Simulation summary

- yttrium gallium germanide (Y$_3$Ga$_4$Ge$_2$) (No. 189): r²SCAN Y 4d partial density of states at the Fermi level per eV per Y atom 0.67, Ga 4s partial density of states at the Fermi level per eV per Ga atom 0.061, Ga 4p partial density of states at the Fermi level per eV per Ga atom 0.17, Ge 4s partial density of states at the Fermi level per eV per Ge atom 0.017, Ge 4p partial density of states at the Fermi level per eV per Ge atom 0.14